RuCrAs2 [Pmc21], on the lattice of RuCrP2 by r²SCAN => density of states N(E) averaged over approximately E_F ± 0.2 eV 0.795 states/eV per atom
Mn2Ir3Ge [P63/mmc] by r²SCAN (remark: not the ground state) => K_0 203 GPa
Ba2PtNi3 [R-3m] by r2SCAN+SOC => density of states N(E) averaged over approximately E_F ± 0.2 eV 0.470 states/eV per atom
PbGe2SSe2 [Imm2], at 4 GPa by r2SCANh => calculated min. direct gap 0.386 eV, 50th-percentile optical transition energy 2.790 eV
ordered TaPtSe2.5Te1.5 [P3m1, #156] by rVV10 => density of states N(E) averaged over approximately E_F ± 0.4 eV 0.472 states/eV per atom, VRH shear modulus G 22.27 GPa, E_VRH 56.47 GPa, elastic modulus C11 113.1 GPa, elastic modulus C12 33.58 GPa, elastic modulus C13 24.51 GPa
ordered Rb1.5Li0.5AgBi [Pm, #6] by DSH => calculated min. direct gap 1.443 eV
Ti2Ir2SiGe [P21/m], at 8 GPa by GGA-PBEsol => density of states N(E) averaged over approximately E_F ± 0.4 eV 0.636 states/eV per atom
K2TlPO4 [Imm2, #44] by GGA-PBEsol => E_f -2.0 eV/atom